formula  space group  system  theory  result
TiRu2Al3  P4/mmm, No. 123  -  rSCAN  density of states within about 0.2 eV of the Fermi level 0.616 states/eV per atom
Nb5Pt  Cmmm  -  HSE  density of states within about 0.2 eV of the Fermi level 0.610 states/eV per atom
CaTi2Cu3  P4/mmm, No. 123  lattice fixed to that of CaTi2Ir3  DFT-LDA  density of states within about 0.2 eV of the Fermi level 1.141 states/eV per atom; spin polarisation near the Fermi level 0.23 %; largest spin moment on one atom 0.222 μB
RuPdGa2  P4/mmm, No. 123  -  HSE  density of states within about 0.2 eV of the Fermi level 0.225 states/eV per atom
Nb5Mo3  P4/mmm, No. 123  at a pressure of 6 GPa  GGA-PBEsol  density of states within about 0.2 eV of the Fermi level 0.688 states/eV per atom
LaLiZn2Al  Imm2  on the lattice of LaPdZn2Al  OFR2  density of states within about 0.2 eV of the Fermi level 0.844 states/eV per atom
TiNiCoAl  F-43m, No. 216  at a pressure of 8 GPa  BEEF-vdW  density of states within about 0.2 eV of the Fermi level 0.922 states/eV per atom; mean Fermi velocity 2.609 10⁵ m/s
CuRh2Zn  I-4m2  on the lattice of IrRh2Zn  LAK  density of states within about 0.2 eV of the Fermi level 0.564 states/eV per atom; mean Fermi velocity 3.235 10⁵ m/s; spin polarisation near the Fermi level -28.42 %; largest spin moment on one atom 0.699 μB
Ti3Fe2Zn  P4/mmm  -  rMS-RPBEl  density of states within about 0.2 eV of the Fermi level 0.361 states/eV per atom
ZnPbAs2  R3m, No. 160  -  DFT-LDA  density of states within about 0.2 eV of the Fermi level 0.148 states/eV per atom
Hf2MoCu  P4/mmm, No. 123  lattice fixed to that of Hf2MoPt  GGA-PBEsol  density of states within about 0.2 eV of the Fermi level 0.885 states/eV per atom; mean Fermi velocity 3.959 10⁵ m/s; Drude plasma energy (mean over directions) 4.990 eV; Drude plasma energy (in the basal plane) 5.036 eV; Drude plasma energy (along c) 4.897 eV; resistivity times mean free path, ρλ (mean over directions) 9.049 10⁻¹⁶ Ω m²
Ni2In3  P-3m1, No. 164  under biaxial strain of -1% in the (11-20) plane  GGA-PBEsol  density of states within about 0.2 eV of the Fermi level 0.334 states/eV per atom; energy relative to the unstrained cell 2.223 meV/atom; mean in-plane stress, positive in tension -2.029 GPa
TiAgZnGa  Pmmm  -  r²SCAN  density of states within about 0.2 eV of the Fermi level 0.556 states/eV per atom; mean Fermi velocity 4.381 10⁵ m/s; Drude plasma energy (mean over directions) 4.532 eV; resistivity times mean free path, ρλ (mean over directions) 12.46 10⁻¹⁶ Ω m²
PtIr2Cu3  P-6m2, No. 187  under biaxial strain of +0.75% in the (0001) plane  GGA-PBEsol  density of states within about 0.2 eV of the Fermi level 1.136 states/eV per atom; energy relative to the unstrained cell 2.488 meV/atom; mean in-plane stress, positive in tension 3.688 GPa
RuPt2AgAl2  P-4m2  -  DFT-LDA  density of states within about 0.2 eV of the Fermi level 0.700 states/eV per atom
Ag2HgSiO4  I-42m  -  BLYP  density of states within about 0.2 eV of the Fermi level 0.285 states/eV per atom